{"formula": "monoclinic HfO2", "sg": "P21/c", "case": "Sc on Hf's site next to a vacancy of O, charge +2, spin 1/2, on the O site with 3 Hf at a mean 2.08 Å, about C1 symmetry, nucleus: Sc with 6 O at 2.04 to 2.17 Å, part of the defect, 2.17 Å from the atom with the most spin", "xc": "r2SCAN on HSE06 geometries", "remark": "not checked against measurements", "eQV_zz/h at the ⁴⁵Sc nucleus [MHz]": -31.5}
{"formula": "4H-SiC", "sg": "P6_3mc", "case": "substitutional Cl impurity at the C site paired with a substitutional Sc impurity at the Si site, 4H polytype, charge +1, spin 1/2, on the quasi-cubic site of C and the quasi-cubic site of Si, about Cs symmetry, nucleus: Sc with 4 C at 2.06 to 2.36 Å and 1 Cl at 2.49 Å, part of the defect, 4.11 Å from the atom with the most spin", "xc": "HSE06", "remark": "not checked against measurements", "eQV_zz/h at the ⁴⁵Sc nucleus [MHz]": -44.1, "quadrupole asymmetry parameter": 0.00}